- 4H-silicon carbide, interstitial gallium (Ga_i) diffusion, path: the lowest for long-range travel within one plane, charge +1: r2SCAN meta-GGA (remark: a rival form or path lies close; it may have changed its form; not checked against measurements) hopping barrier for (001) biaxial strain of -2% 1.796 eV
- hexagonal La2O3 (P-3m1), Na migration by the interstitial mechanism, path: the lowest for long-range travel within one plane, charge +1: r2SCAN meta-GGA (remark: it may have changed its form; not checked against measurements) hopping barrier for (001) biaxial strain of -2% 1.315 eV
- wurtzite GaN (P63mc), Ta migration by the interstitial mechanism, path: the lowest for long-range travel within one plane, charge +2: r2SCAN meta-GGA (remark: a rival form or path lies close; the supercell may bias an open shell's anisotropy; a doubtful electronic state; it may have changed its form; not checked against measurements) hopping barrier for (001) biaxial strain of -2% 1.500 eV
- θ-alumina, interstitial magnesium (Mg_i) diffusion, path: the lowest for long-range travel along one line, charge +2: r2SCAN meta-GGA (remark: a rival form or path lies close; it may have changed its form; not checked against measurements) hopping barrier for (001) biaxial strain of -2% 0.962 eV